Calculated properties

According to LAK on r2SCAN geometries, an O atom (bonded to 1 In, 1 Ga and 2 Zn; 3.94 Å from the defect) at interstitial H (charge -1; as a hydroxyl; nearest metals Zn at 2.5 Å, In at 2.7 Å, In at 2.8 Å, In at 3.0 Å and Zn at 3.1 Å) in amorphous In-Ga-Zn oxide (In:Ga:Zn = 2:1:2) (remark: such values missed their lab check; a learned potential made the glass; metals trap two of the electrons, and in HSE06 such forms are almost never as stable as charge +1; includes a lasting rearrangement of the glass) has a NQCC C_Q for ¹⁷O of 1.51 MHz. At the DD-PBE0 level, F on O's site in amorphous InGaZnO4 of low density (5.53 g/cm³) (at an O site originally bonded to Zn at 1.82 Å, Ga at 1.90 Å, In at 2.21 Å, In at 2.49 Å, Fermi level at the conduction band minimum, against ½F2 and ½O2) (remark: a learned potential made the glass; not checked against measurements; one site in one model) shows a formation energy of the defect in the +1 charge state of 0.39 eV. According to ωB97M-V/SMD//B3LYP-D4 with no outer waters, the aqueous conversion of [WO2(H3SiO4)2(OH)]⁻ (distorted trigonal bipyramidal, singlet, ligand bound by 2 O, protonated at O ×6) to [WO2(H2SiO4)(H3SiO4)(H2O)]⁻ (octahedral, singlet, ligand bound by 3 O, protonated at O ×5) (balanced by liquid water; ligand, in any protonation state: silicate) (remark: not checked against measurements) has a standard-state Gibbs free energy change (25 °C) of 12.8 kJ/mol. At the r2SCAN + harmonic transition-state theory level, Cl migration by the interstitial mechanism in TiB2 [P6/mmm] (in the slowest direction, along [001]) (remark: not checked against measurements; the barrier for three-dimensional diffusion is at rougher settings; one hop wasn't confirmed by a DFT saddle, so a barrier may be higher; most of the impurity would be trapped at vacancies, so a measured diffusivity would be lower) shows a base-10 logarithm of the diffusivity D (m²/s) at 100 °C of -35.0, a base-10 logarithm of the diffusivity D (m²/s) at 400 °C of -22.1, a base-10 logarithm of the diffusivity D (m²/s) at 800 °C of -16.2, an apparent activation energy of the diffusion coefficient at 400 °C of 2.14 eV and a log10 D_0 (D_0 in m²/s, T = 400 °C) of -6.1. According to r2SCAN+rVV10, Al_2 on OH-covered monoclinic HfO2(-111) (terminal OH: 2.3 nm⁻², bridging OH: 2.3 nm⁻²) (most favorable adsorption geometry found, cluster unreacted with the surface) (remark: this method missed its lab check; rests on an intact structure that is metastable against reacting with the surface) has a binding energy per atom relative to isolated adatoms (positive = bound) of -0.08 eV, a detachment energy of one atom to an isolated adatom of -0.15 eV, an energy per atom relative to the bulk metal of 1.37 eV and a cluster binding energy per atom with respect to atoms in vacuum (> 0 if bound) of 2.37 eV. At the r2SCAN+rVV10 level, O2 on a c(2×2)-Cl/Cu(100) surface with half a monolayer of Cl in the fourfold hollows (molecular adsorption, coverage 0.99 nm⁻²) shows a Bader charge on the adsorbate (net, positive for electron loss) of -0.01 e, a change in surface work function due to the adsorbate of -0.01 eV and an absolute Hirshfeld spin moment of the adsorbate of 1.99 μ_B. According to r2SCAN ΔSCF, Pb on Ga's site in wurtzite GaN [P63mc] (charge -1, atom: N with 3 Ga at 1.89 Å and 1 Pb at 2.41 Å, 2.4 Å from the defect) (remark: such values missed their lab check) has a N 1s core-level shift relative to the perfect crystal of -1.58 eV, an initial-state contribution to the N 1s core-level shift relative to the perfect crystal of -1.33 eV and a final-state term of the N 1s CLS (referenced to the defect-free bulk) of -0.25 eV. According to rev-vdW-DF2, a bilayer of GaSe-type Ga2SSe (S-Ga-Ga-Se from the bottom) on H-MoTe2 in AbA BaaB stacking (sites lettered from the bottom, anions in capitals, strained to a common lattice) (remark: not checked against measurements) has an electrostatic potential step Δφ across the slab (vacuum above minus below) of 249.5 mV, an ω_shear (rigid layers) of 14.5 cm-1 and a rigid-layer breathing mode frequency of 26.7 cm-1. According to r2SCAN+rVV10, the band of the rock of CH3 bonded to Si (mixed with the motion of the slab's own bonds; the highest in wavenumber of 3 such; 4 modes per cell) at the reacting site before the step O-H* + HfCl4 → O-HfCl3* + HCl on trimethylsilylated α-cristobalite SiO2(101) (2.4 OSiMe3/nm², 2.4 OH/nm²) (cell area 1.6 nm²) (remark: such values missed their lab check in r2SCAN+rVV10; one of several forms of this termination; less sure, as it couples to atoms that were held) has an intensity-weighted band center in the harmonic approximation of 817 cm-1 and a harmonic frequency with H replaced by D of 692 cm-1. According to r2SCAN ΔSCF on r2SCAN+rVV10 geometries, a Cl atom (bonded to Mo) of intact adsorbed MoCl5 on bare Al(111) (coverage 0.91 per nm²) (remark: not checked against measurements; may be in another magnetic state) has a Cl 2p3/2 BE shift, initial-state part (adsorbate-free surface WF added, reference: Cl bonded to H in gas-phase HCl) of -1.69 eV. According to G0W0@ωB97X-D3(BJ)//ωB97X-D3(BJ), gaseous SiF2I (name: difluoroiodosilyl radical) (remark: not checked against measurements) has a binding energy of occupied level 1 counted down from the HOMO, degenerate levels counted once of 9.5 eV, a binding energy of occupied level 2 counted down from the HOMO, degenerate levels counted once of 10.7 eV, a binding energy of occupied level 3 counted down from the HOMO, degenerate levels counted once of 10.9 eV, a binding energy of occupied level 4 counted down from the HOMO, degenerate levels counted once of 13.1 eV, a binding energy of occupied level 5 counted down from the HOMO, degenerate levels counted once of 13.8 eV and a binding energy of occupied level 6 counted down from the HOMO, degenerate levels counted once of 16.0 eV. According to HSE06, an H-occupied O vacancy in amorphous In-Si oxide with In:Si = 5:1 (remark: a learned potential made the glass; not checked against measurements) has a standard deviation over sites of the reaction energy per H for filling the vacancy from H2 gas, charge state 0 empty and +1 filled, Fermi level at the CBM of 0.54 eV and a standard deviation over sites of the reaction energy per H for filling the vacancy from H2 gas, charge state +2 empty and +1 filled, Fermi level at the CBM of 0.58 eV. According to r2SCAN on HSE06 geometries, Os on the Zr site (Os_Zr) in baddeleyite (zirconium(IV) oxide) (charge 0, spin 1, about C1 symmetry, nucleus: Zr with 7 O at 2.06 to 2.33 Å, 3.36 Å from the atom with the most spin) (remark: hardly checked against measurements for such a metal; the isotropic part lacks core polarization; in a test radical the isotropic part was over 25% off the all-electron value) has an axial hyperfine parameter b of ⁹¹Zr (defined by A∥ = a + 2b) of -0.69 MHz. According to rev-vdW-DF2, a stepped Mo(321) slab with one H-for-Mo substitution in its topmost atomic plane (H against the vacancy wall, formation of the vacancy counted) (remark: this method missed its lab check on pure metals) has a substitutional formation energy of H on the Mo site relative to ½ H2(g) and bulk Mo of -0.30 eV and an impurity segregation energy, E(this site) − E(same site type 4.0 Å deep) of -2.81 eV. At the r2SCAN on HSE06 geometries level, F on O's site next to a vacancy of O in rutile GeO2 [P42/mnm] (charge 0, spin 1/2, about C2v symmetry, nucleus: Ge with 4 O at 1.87 to 1.99 Å, with the most spin, mean of 2 alike) (remark: the isotropic part lacks core polarization) shows a ⁷³Ge Fermi contact hyperfine interaction of -800 MHz and a ⁷³Ge axial hyperfine parameter b (defined by A∥ = a + 2b) of -4.60 MHz. At the rev-vdW-DF2 level, the H/W(100) penetration TS (1.2 × 10¹⁴ H atoms/cm², between the preferred subsurface site in the top 2.15 Å and the preferred site 2.15–4.3 Å deep) shows a lower of the two H vibrational frequencies perpendicular to the path (host atoms fixed) of 1281 cm-1 and a vibrational wavenumber of H in the frozen host (upper of two modes normal to the path) of 1840 cm-1. At the r2SCAN+rVV10 level, the reaction O-H* + ZnEt2 → O-ZnEt* + C2H6 (first ligand exchange) on hydroxylated α-Al2O3(0001), with 5.1 terminal OH and 5.1 bridging OH per nm² (1.37 nm² cell) shows a ZPE correction to the activation energy relative to the adsorbed state of -0.10 eV, a ZPE contribution to the barrier height measured from the separated reactants of -0.08 eV, a ZPE contribution to the adsorption energy of the intact reactant of 0.03 eV and a zero-point energy correction to the reaction energy (separated reactants to separated products) of 0.02 eV. At the r2SCAN ΔSCF on r2SCAN+rVV10 geometries level, a C atom (bonded to H and 2 C; one of 6 alike) of intact adsorbed MgCp2 on bare, unpassivated (101) surface of the anatase polymorph of TiO2 (at a coverage of 0.86/nm²) (remark: its lab check passed, but had no case like this; partly dissociated, with a bond stretched by over 18%) shows a C 1s BE (vs. E_vac of the adsorbate-free surface, one-point calibration to experiment) of 288.79 eV. According to LC-ωPBE-D3(BJ)/SMD//B3LYP-D4 with no outer waters, the aqueous conversion of [Cu(C2H3O3)(H2O)] (distorted T-shaped, singlet, ligand bound by 1 alcohol OH and 1 carboxyl O, protonated at coordinated alcohol O) to [Cu(C2H3O3)(H2O)2] (T-shaped, singlet, ligand bound by 1 carboxyl O, protonated at alcohol O) (balanced by liquid water; ligand, in any protonation state: glycolate) (remark: not checked against measurements) has a standard-state Gibbs free energy change (25 °C) of 3.9 kJ/mol. According to rev-vdW-DF2, an adlayer of iPr-dad on Al-terminated NiAl(100) (1.49 nm² cell, iPr-dad: 1,4-diisopropyl-1,4-diazabutadiene) has a Φ at 0.7 adsorbates per nm² of 3.42 eV, an adsorbate Bader charge, averaged over the adlayer, at 0.7 adsorbates/nm² of -1.84 e, a Φ at 1.3 adsorbates per nm² of 2.89 eV, an adsorbate Bader charge, averaged over the adlayer, at 1.3 adsorbates/nm² of -1.88 e, a Φ at 2.0 adsorbates per nm² of 2.48 eV and an adsorbate Bader charge, averaged over the adlayer, at 2.0 adsorbates/nm² of -1.90 e. According to r2SCAN, a near-interfacial silicon vacancy in a SiO2/Si0.75Ge0.25 heterostructure ((001) orientation, Si0.75Ge0.25 strained in plane to match silicon) (located in Si0.75Ge0.25, interface 1 at a distance of 0.9 Å) (remark: one site in one model; one charge is only metastable; the defect moves or rebonds away from this site; includes a wider rearrangement of the stack; its rebonding leaves an atom further out short of a bond; the same calculation in HSE06 missed its lab check) has an E_t − E_v (-1/-2), Si0.75Ge0.25 of 0.84 eV. According to HISS, a normal Si-O bond close to the Si(001)/Si4O5N2 interface (1.3 Å into the Si from interface 2, total charge 0, reaction: Si-O + H2 → Si-H + H-O) (remark: one path at one site in one model; not checked against measurements) has an activation barrier in the forward direction of 1.33 eV, a barrier height for the reverse reaction of 1.30 eV and an energy of reaction (final minus initial state) of 0.04 eV. According to r2SCAN+rVV10, HfO2 (polar orthorhombic Pca2₁) doped with Y on 6.25% of the cation sublattice and charge-balanced by vacancies on 1.56% of O sites ((111)-oriented film at +2% epitaxial strain, biaxial, one Hf30Y2O63 special quasirandom structure, uniform switching in which polar layers become spacers and vice versa) (remark: not checked against measurements) has an energy of the switched state referenced to the as-built state, dopants staying on the same sites of 10.1 meV per formula unit, a ferroelectric polarization P_s along c, half of the total reversal 2P_s of 42.7 μC cm⁻² and a spontaneous polarisation normal to the film surface, P_s,⊥ of 24.3 μC cm⁻². At the r2SCAN ΔSCF on r2SCAN+rVV10 geometries level, a C atom (in C8H24N4Ta; bonded to 3 H and N; one of 8 alike) of the adsorbed product of the step O-H* + Ta(NMe2)5 → O-Ta(NMe2)4* + HNMe2 on hydroxylated (0001) surface of wurtzite ZnO with 5.6 bridging OH groups per nm² (at a coverage of 0.92/nm²) (remark: its lab check passed, but had no case like this; the slab has an unscreened polarization field; the slab's own field lowers the top's lines by roughly 0.2 eV against the substrate's; the product may have lower forms) shows a C 1s BE (vs. E_vac of the adsorbate-free surface, one-point calibration to experiment) of 288.29 eV.